Simulation summary

We ran r2SCAN on orthorhombic CaNiPt3B (space group Cmmm, No. 65) and found that its 3d-projected electron count per Ni site in the occupied bands is 8.8, its centroid of the occupied Ni 3d PDOS (E_F = 0) is -1.47 eV, its 5d-projected electron count per Pt site in the occupied bands is 9.0, its centroid of the occupied Pt 5d PDOS (E_F = 0) is -3.88 eV, its 2p-projected electron count per B site in the occupied bands is 2.6 and its centroid of the occupied B 2p PDOS (E_F = 0) is -5.37 eV.